Computed values

compound  symmetry  system  functional  remark  isotropic ¹¹⁹Sn hyperfine coupling constant A_iso [MHz]  A_dip(¹¹⁹Sn) (A∥ = A_iso + 2A_dip) [MHz]
monoclinic hafnium(IV) oxide  P21/c  pair made of Sn at the Hf position and F at the O position, charge 0, spin 1/2, on the O site with 3 Hf at a mean 2.08 Å, about C1 symmetry, nucleus: Sn with 5 O at 2.05 to 2.32 Å and 1 F at 2.34 Å, part of the defect and with the most spin  PBEsol on HSE06 geometries  this charge is never the stable one; the isotropic part lacks core polarization  -22869  -74.0
rutile SnO2  P42/mnm  S on O's site, charge +1, spin 1/2, about C2v symmetry, nucleus: Sn with 6 O at 2.04 to 2.08 Å, 4.85 Å from the atom with the most spin, mean of 4 alike  PBEsol on HSE06 geometries  this charge is never the stable one; the isotropic part lacks core polarization  12.5  -1.24